YTa2C3 (P-3m1)
functional: r²SCAN
density: 10.86 g/cm³
energy above competing phases: -11 meV/atom
cohesive energy: 7.81 eV/atom
states at Fermi level: 0.25 per eV per atom

MnRhIr (P4mm)
functional: r²SCAN
density: 14.18 g/cm³
energy above competing phases: 21 meV/atom
cohesive energy: 5.56 eV/atom
states at Fermi level: 0.81 per eV per atom

TlMnHI2 (P4/mmm)
functional: r²SCAN+U+rVV10
density: 6.25 g/cm³

BaLaAlTiO6 (F-43m)
functional: r²SCAN
density: 6.28 g/cm³
energy above competing phases: 54 meV/atom
cohesive energy: 6.59 eV/atom

SmAu4Sn2 (I4/mmm)
functional: r²SCAN
density: 12.93 g/cm³
energy above competing phases: 172 meV/atom
states at Fermi level: 0.33 per eV per atom

LuYO3 (Cm)
functional: r²SCAN
density: 7.78 g/cm³
energy above competing phases: 32 meV/atom
cohesive energy: 7.23 eV/atom

PbFCl-type ZrOS
functional: r²SCAN+rVV10
density: 5.64 g/cm³
energy above competing phases: 8 meV/atom
cohesive energy: 6.81 eV/atom
experiment: ZrOS (phase not stated): density = 4.87 g/cm³

LiGa2S2Br (P3m1)
functional: r²SCAN
density: 3.59 g/cm³
energy above competing phases: 85 meV/atom
cohesive energy: 3.43 eV/atom

ZrCu2Zn (Fm-3m)
functional: r²SCAN
density: 8.06 g/cm³
energy above competing phases: -19 meV/atom
cohesive energy: 3.99 eV/atom
states at Fermi level: 0.31 per eV per atom

Li2ZnH4 (Fd-3m)
functional: PBE
density: 2.27 g/cm³
energy above competing phases: 35 meV/atom
cohesive energy: 2.12 eV/atom

Na5InO4 (P21212)
functional: r²SCAN
density: 3.37 g/cm³
cohesive energy: 3.45 eV/atom

Fe4Pt9Au3 (P4/mmm)
functional: r²SCAN
density: 17.69 g/cm³
energy above competing phases: 26 meV/atom
cohesive energy: 5.23 eV/atom
states at Fermi level: 0.57 per eV per atom

Cs3Cr3Te4 (P63/m)
functional: r²SCAN+rVV10
density: 4.85 g/cm³
energy above competing phases: 68 meV/atom
cohesive energy: 3.08 eV/atom

Ba2Fe3O6Te (I4/mmm)
functional: r²SCAN
density: 4.36 g/cm³
energy above competing phases: -24 meV/atom
cohesive energy: 5.20 eV/atom

Mg4NiSiH4 (C2/m)
functional: r²SCAN
density: 2.44 g/cm³
energy above competing phases: 42 meV/atom
cohesive energy: 2.80 eV/atom

NbRhIr (Pnma), no spin
functional: r²SCAN
density: 14.15 g/cm³
cohesive energy: 6.90 eV/atom
states at Fermi level: 0.65 per eV per atom